Neutral gold on the thulium site in TmNi4Au (F-43m) (24-atom cell) was studied in PBEsol+DMFT, where its highest long-lived on-site d-electron moment in the paramagnetic (PM) phase equals 0.218 Bohr magnetons and its largest instantaneous d-shell magnetic moment equals 1.016 Bohr magnetons.
Fe11Si5 (Pm-3m) was studied in PBEsol+DMFT, where its highest long-lived on-site d-electron moment in the paramagnetic (PM) phase equals 2.370 Bohr magnetons and its largest instantaneous d-shell magnetic moment equals 2.626 Bohr magnetons.
Within PBEsol+DMFT, a neutral interstitial hydrogen atom in Sr2FeTaO6 (Fm-3m) (30-atom cell) (remark: not the ground state) is found to have a highest long-lived on-site d-electron moment in the paramagnetic (PM) phase of 4.707 Bohr magnetons and a largest instantaneous d-shell magnetic moment of 4.735 Bohr magnetons.
Within PBEsol+DMFT, a neutral manganese monovacancy in Mn2AlSi (P4/mmm) (32-atom cell) (remark: doubtful: the result may owe much to the strain of another method's geometry) is found to have a highest long-lived on-site d-electron moment in the paramagnetic (PM) phase of 2.262 Bohr magnetons and a largest instantaneous d-shell magnetic moment of 2.732 Bohr magnetons.
Within PBEsol+DMFT, CrMn5 (Amm2) is found to have a highest long-lived on-site d-electron moment in the paramagnetic (PM) phase of 0.522 Bohr magnetons, a largest instantaneous d-shell magnetic moment of 2.098 Bohr magnetons and a m*/m_band of 1.540.
A slab cut parallel to the (11-20) plane of PtNiO2 (about 7 Å thick (on the ordered crystal's own axes), with Hg for the outermost Ni) was studied in PBEsol+DMFT, where its highest long-lived on-site d-electron moment in the paramagnetic (PM) phase equals 0.978 Bohr magnetons, its largest instantaneous d-shell magnetic moment equals 1.483 Bohr magnetons and its m*/m_band equals 2.748.
The (010) surface of MgPtPd4 (Cmmm) (5.8 Å film) was studied in PBEsol+DMFT, where its highest long-lived on-site d-electron moment in the paramagnetic (PM) phase equals 0.080 Bohr magnetons, its largest instantaneous d-shell magnetic moment equals 0.652 Bohr magnetons and its m*/m_band equals 1.089.
A neutral Cs interstitial in CsFeMo2O8 (P-3) (36-atom cell) was studied in PBEsol+DMFT (remark: not the ground state), where its highest long-lived on-site d-electron moment in the paramagnetic (PM) phase equals 4.637 Bohr magnetons and its largest instantaneous d-shell magnetic moment equals 4.676 Bohr magnetons.
CoCu3(0 1 0) surface (C2/m) (4.9 Å film) was studied in PBEsol+DMFT, where its highest long-lived on-site d-electron moment in the paramagnetic (PM) phase equals 1.654 Bohr magnetons, its largest instantaneous d-shell magnetic moment equals 1.848 Bohr magnetons and its m*/m_band equals 6.209.
Within PBEsol+DMFT, D019 Fe3Ge is found to have a highest long-lived on-site d-electron moment in the paramagnetic (PM) phase of 1.321 Bohr magnetons and a largest instantaneous d-shell magnetic moment of 2.109 Bohr magnetons.
half-Heusler MnPtSn (F-43m) was studied in PBEsol+DMFT, where its highest long-lived on-site d-electron moment in the paramagnetic (PM) phase equals 3.897 Bohr magnetons and its largest instantaneous d-shell magnetic moment equals 4.000 Bohr magnetons.
Within PBEsol+DMFT, Zr4V3N7 (R3m) is found to have a highest long-lived on-site d-electron moment in the paramagnetic (PM) phase of 1.861 Bohr magnetons and a largest instantaneous d-shell magnetic moment of 2.392 Bohr magnetons.
WRu3Ge4 (R3) was studied in PBEsol+DMFT, where its highest long-lived on-site d-electron moment in the paramagnetic (PM) phase equals 0.109 Bohr magnetons and its largest instantaneous d-shell magnetic moment equals 1.481 Bohr magnetons.
Within PBEsol+DMFT, an indium-for-tantalum substitution in Heusler TaCo2Al (1 in 8) is found to have a highest long-lived on-site d-electron moment in the paramagnetic (PM) phase of 0.510 Bohr magnetons and a largest instantaneous d-shell magnetic moment of 1.462 Bohr magnetons.
A neutral barium monovacancy (site 2 of 2) in LiBa3Ru2O9 (P-3m1) (30-atom cell) was studied in PBEsol+DMFT, where its highest long-lived on-site d-electron moment in the paramagnetic (PM) phase equals 1.492 Bohr magnetons and its largest instantaneous d-shell magnetic moment equals 2.135 Bohr magnetons.
MnCu5Ge2 (Amm2) was studied in PBEsol+DMFT (remark: not the ground state), where its highest long-lived on-site d-electron moment in the paramagnetic (PM) phase equals 3.154 Bohr magnetons and its largest instantaneous d-shell magnetic moment equals 3.369 Bohr magnetons.
Within PBEsol+DMFT, SrMnSb2(1 0 0) surface (P4/nmm) (8.7 Å film) (remark: not the ground state) is found to have a highest long-lived on-site d-electron moment in the paramagnetic (PM) phase of 3.300 Bohr magnetons and a largest instantaneous d-shell magnetic moment of 3.486 Bohr magnetons.
Within PBEsol+DMFT, MnPdAl2 (P4/mmm) is found to have a highest long-lived on-site d-electron moment in the paramagnetic (PM) phase of 2.155 Bohr magnetons and a largest instantaneous d-shell magnetic moment of 2.689 Bohr magnetons.
Within PBEsol+DMFT, Ba3Fe2SnO9 (P-3m1) is found to have a highest long-lived on-site d-electron moment in the paramagnetic (PM) phase of 3.869 Bohr magnetons and a largest instantaneous d-shell magnetic moment of 4.018 Bohr magnetons.
Within PBEsol+DMFT, a neutral nickel monovacancy (next to 4 Co, 4 Fe and 4 Pt) in Fe3CoPt2Ni2 (Pmmm) (32-atom cell) is found to have a highest long-lived on-site d-electron moment in the paramagnetic (PM) phase of 2.620 Bohr magnetons and a largest instantaneous d-shell magnetic moment of 2.831 Bohr magnetons.
Within PBEsol+DMFT, Heusler MnCo2Sb is found to have a highest long-lived on-site d-electron moment in the paramagnetic (PM) phase of 3.603 Bohr magnetons and a largest instantaneous d-shell magnetic moment of 3.738 Bohr magnetons.
A slab cut parallel to the (010) plane of TiPt2 (about 8 Å thick) was studied in PBEsol+DMFT, where its highest long-lived on-site d-electron moment in the paramagnetic (PM) phase equals 0.397 Bohr magnetons, its largest instantaneous d-shell magnetic moment equals 1.643 Bohr magnetons and its m*/m_band equals 1.187.
Within PBEsol+DMFT, a neutral oxygen monovacancy (4-fold site) in SrNi2As2O8 (R-3) (52-atom cell) is found to have a highest long-lived on-site d-electron moment in the paramagnetic (PM) phase of 1.878 Bohr magnetons and a largest instantaneous d-shell magnetic moment of 1.912 Bohr magnetons.
A lead-for-niobium substitution (5-fold site) in γ-Nb4N3 (12.5% Pb) was studied in PBEsol+DMFT, where its highest long-lived on-site d-electron moment in the paramagnetic (PM) phase equals 0.128 Bohr magnetons and its largest instantaneous d-shell magnetic moment equals 1.643 Bohr magnetons.